| Compound | Case | Method | Remark | Result |
|---|---|---|---|---|
| non-crystalline SiO2 with 4.1 surface OH groups per square nanometer | reaction O-H* + HfCp2Cl2 → O-Hf(C5H5)Cl2* + CpH (HfCp2Cl2 = dichlorobis(cyclopentadienyl)hafnium) at a full inhibitor layer of acetic acid (bound by AcOH + OH* → C2H3O2* + H2O; 3.4 per nm²), less one molecule per cell,, A = 1.45 nm² per cell | r2SCAN+rVV10 | one patch of a glass that a learned potential made; the slab has a lower form | Bader atomic charge of the O atom taking part in the reaction, at the transition state -1.49 e; Bader atomic charge of the H atom taking part in the reaction, at the transition state 0.45 e; Bader atomic charge of the Hf atom taking part in the reaction, at the transition state 2.37 e; Bader atomic charge of the C atom taking part in the reaction, at the transition state -0.19 e |
| α-phase Al2O3(0001) surface after hydroxylation, with an areal density of bridging OH of 15.3 nm⁻² | reaction OH* + EtSH → SEt* + H2O (surface group's replacement), A = 1.37 nm² per surface cell | r2SCAN+rVV10 | - | Bader atomic charge Q(O) of the reacting atom in the transition-state structure -1.33 e; Bader atomic charge Q(S) of the reacting atom in the transition-state structure -0.70 e; Bader atomic charge Q(H) of the reacting atom in the transition-state structure 0.58 e |